At the r2SCAN+DMFT at 600 K, paramagnetic level, Na₂MnN₂ (Ibam) (double counting: following, bands: r2scan, kelvin: 600) shows a DMFT bandgap Eg in the PM phase of 0.0 eV, a DMFT mass renormalization of 1.40, a DMFT Sommerfeld coefficient per mole of formula units of 6.3 mJ/(mol K²), a largest long-lived local moment along one axis in paramagnetic DMFT of 0.30 Bohr magnetons and a max. local √⟨m_z²⟩ (DMFT) of 1.81 Bohr magnetons.
At the PBEsol+DMFT at 600 K with a fixed double counting, paramagnetic level, Fe₄CoPd₃Al₈ (I4/mmm) (double counting: fixed, bands: pbesol, kelvin: 600) shows a DMFT bandgap Eg in the PM phase of 0.0 eV, a DMFT mass renormalization of 2.04, a DMFT Sommerfeld coefficient per mole of formula units of 37.9 mJ/(mol K²), a largest long-lived local moment along one axis in paramagnetic DMFT of 0.88 Bohr magnetons and a max. local √⟨m_z²⟩ (DMFT) of 1.85 Bohr magnetons.
At the PBEsol+DMFT at 600 K with a fixed double counting, paramagnetic level, VPd₂ (Pnma) (double counting: fixed, bands: pbesol, kelvin: 600) shows a DMFT bandgap Eg in the PM phase of 0.0 eV, a DMFT mass renormalization of 2.40, a DMFT Sommerfeld coefficient per mole of formula units of 23.5 mJ/(mol K²), a largest long-lived local moment along one axis in paramagnetic DMFT of 1.50 Bohr magnetons and a max. local √⟨m_z²⟩ (DMFT) of 2.39 Bohr magnetons.
According to r2SCAN+DMFT at 600 K with a fixed double counting, paramagnetic, V₂Mn₃Ge (P3̄m1) (double counting: fixed, bands: r2scan, kelvin: 600) has a DMFT bandgap Eg in the PM phase of 0.0 eV and a largest long-lived local moment along one axis in paramagnetic DMFT of 0.70 Bohr magnetons.
At the r2SCAN+DMFT at 600 K with a fixed double counting, paramagnetic level, V₆RuTl (Pm3̄) (double counting: fixed, bands: r2scan, kelvin: 600) shows a DMFT bandgap Eg in the PM phase of 0.0 eV, a DMFT mass renormalization of 1.30, a DMFT Sommerfeld coefficient per mole of formula units of 23.4 mJ/(mol K²), a largest long-lived local moment along one axis in paramagnetic DMFT of 0.19 Bohr magnetons and a max. local √⟨m_z²⟩ (DMFT) of 1.86 Bohr magnetons.
At the PBEsol+DMFT at 600 K with a fixed double counting, paramagnetic level, TaRu3 (Pm-3m) shows a DMFT bandgap Eg in the PM phase of 0.0 eV, a DMFT mass renormalization of 1.17, a DMFT Sommerfeld coefficient per mole of formula units of 11.4 mJ/(mol K²), a max. local √⟨m_z²⟩ (DMFT) of 1.54 Bohr magnetons and a largest long-lived local moment along one axis in paramagnetic DMFT of 0.16 Bohr magnetons.
At the r2SCAN+DMFT at 600 K with a fixed double counting, paramagnetic level, Ti₂Co₂NiCuInSn (Pmm2) (double counting: fixed, bands: r2scan, kelvin: 600) shows a DMFT bandgap Eg in the PM phase of 0.0 eV, a largest long-lived local moment along one axis in paramagnetic DMFT of 0.53 Bohr magnetons and a max. local √⟨m_z²⟩ (DMFT) of 1.58 Bohr magnetons.
At the PBEsol+DMFT at 600 K with a fixed double counting, paramagnetic level, Cr6GaGe (Pm-3) (double counting: fixed, bands: pbesol, kelvin: 600) shows a DMFT bandgap Eg in the PM phase of 0.0 eV, a DMFT mass renormalization of 1.44, a DMFT Sommerfeld coefficient per mole of formula units of 25.2 mJ/(mol K²), a largest long-lived local moment along one axis in paramagnetic DMFT of 0.32 Bohr magnetons and a max. local √⟨m_z²⟩ (DMFT) of 2.11 Bohr magnetons.
At the PBEsol+DMFT at 600 K with a fixed double counting, paramagnetic level, Sm₆Co₂Ga (Immm) (remark: 4f levels left out; 4f moments left out) shows a DMFT bandgap Eg in the PM phase of 0.0 eV, a DMFT mass renormalization of 1.10, a DMFT Sommerfeld coefficient per mole of formula units of 21.2 mJ/(mol K²), a DMFT local moment μ_loc (instantaneous) of 1.45 Bohr magnetons and a DMFT persistent local moment of 0.20 Bohr magnetons.
At the r2SCAN+DMFT at 600 K with a fixed double counting, paramagnetic level, Ba₂Fe₃PdAs₄ (P4₂/mcm) (double counting: fixed, bands: r2scan, kelvin: 600) shows a DMFT bandgap Eg in the PM phase of 0.0 eV, a largest long-lived local moment along one axis in paramagnetic DMFT of 1.30 Bohr magnetons and a max. local √⟨m_z²⟩ (DMFT) of 2.22 Bohr magnetons.
At the PBEsol+DMFT at 600 K with a fixed double counting, paramagnetic level, LiTi₉Co₂C₉ (P4/mmm) (double counting: fixed, bands: pbesol, kelvin: 600) shows a DMFT bandgap Eg in the PM phase of 0.0 eV, a DMFT mass renormalization of 2.08, a DMFT Sommerfeld coefficient per mole of formula units of 54.9 mJ/(mol K²), a largest long-lived local moment along one axis in paramagnetic DMFT of 0.95 Bohr magnetons and a max. local √⟨m_z²⟩ (DMFT) of 1.61 Bohr magnetons.
According to PBEsol+DMFT at 600 K with a fixed double counting, paramagnetic, Co₃Si (I4/mcm) has a DMFT bandgap Eg in the PM phase of 0.0 eV, a DMFT mass renormalization of 1.69, a DMFT Sommerfeld coefficient per mole of formula units of 24.0 mJ/(mol K²), a max. local √⟨m_z²⟩ (DMFT) of 1.48 Bohr magnetons and a largest long-lived local moment along one axis in paramagnetic DMFT of 0.43 Bohr magnetons. As measured, Co3Si (phase not stated) has a band gap of 0 eV (metallic, no gap).
According to PBEsol+DMFT at 600 K with a fixed double counting, paramagnetic, TiMo₆S₈ (R3̄) (double counting: fixed, bands: pbesol, kelvin: 600) has a DMFT bandgap Eg in the PM phase of 0.0 eV, a DMFT mass renormalization of 1.67, a DMFT Sommerfeld coefficient per mole of formula units of 23.0 mJ/(mol K²), a largest long-lived local moment along one axis in paramagnetic DMFT of 0.86 Bohr magnetons and a max. local √⟨m_z²⟩ (DMFT) of 1.71 Bohr magnetons.
At the r2SCAN+DMFT at 600 K with a fixed double counting, paramagnetic level, Hf₃Ti₄Fe₁₆Cu (P4̄3m) (double counting: fixed, bands: r2scan, kelvin: 600) shows a DMFT bandgap Eg in the PM phase of 0.0 eV, a largest long-lived local moment along one axis in paramagnetic DMFT of 0.82 Bohr magnetons and a max. local √⟨m_z²⟩ (DMFT) of 1.96 Bohr magnetons.
At the r2SCAN+DMFT at 600 K with a fixed double counting, paramagnetic level, ScZrTiFe₆ (I4̄m2) (double counting: fixed, bands: r2scan, kelvin: 600) shows a DMFT bandgap Eg in the PM phase of 0.0 eV, a largest long-lived local moment along one axis in paramagnetic DMFT of 0.83 Bohr magnetons and a max. local √⟨m_z²⟩ (DMFT) of 1.98 Bohr magnetons.
At the r2SCAN+DMFT at 600 K with a fixed double counting, paramagnetic level, Ni₃Pd₅Te (Amm2) (double counting: fixed, bands: r2scan, kelvin: 600) shows a DMFT bandgap Eg in the PM phase of 0.0 eV and a max. local √⟨m_z²⟩ (DMFT) of 1.04 Bohr magnetons.